Computed values

Compound & Space group & Case & Functional & Remark & Result \\
\hline
trigonal NiAgAl3 & P3m1 & Va_{Ag}[0], supercell of 45 atoms & PBEsol & - & DOS within ~0.4 eV of E_F 0.226 states/eV per atom \\
rhombohedral NaInSe2 & R-3m & Pb_{In}, 1-in-7 replacement & LDA & doubtful: it includes the strain energy of another functional's geometry & substitution energy 1.01 eV \\
tetragonal Y2SbTe (110) surface & P4/mmm & thickness t = 12.2 Å & HISS+SOC & doubtful & electron work function 3.08 eV \\
cubic ScZrRuFe & F-43m & - & MACE-MPA-0 (machine-learned potential) & - & Hill-averaged shear modulus G_H 66.40 GPa; Young's modulus E in the Hill approximation 174.0 GPa; C11 285.7 GPa; C12 86.76 GPa; C44 50.39 GPa; Voigt-Reuss-Hill Poisson ratio ν_VRH 0.310 \\
cubic TiNiZnIn & F-43m & Va_{Ni}[0], supercell of 32 atoms & r2SCAN & - & average outward displacement of the defect's nearest neighbors -0.031 Å; maximum atomic displacement in the host lattice 0.056 Å \\
tetragonal Pd2InO4 & I4_1/a & Va_{In}[0], supercell of 28 atoms & PBEsol+DMFT & - & largest local d moment surviving at long times in the paramagnet 0.158 Bohr magnetons; largest unscreened (instantaneous) d-shell local moment 1.136 Bohr magnetons \\
monoclinic Tl2Cu2HfS4 (010) surface & C2/m & thickness t = 5.6 Å & N12 & - & electron affinity 3.23 eV \\
rhombohedral Cr2Pd2C (10-11) surface & R-3m & thickness t = 9.6 Å & HSEsol & - & computed bandgap energy 0.00 eV \\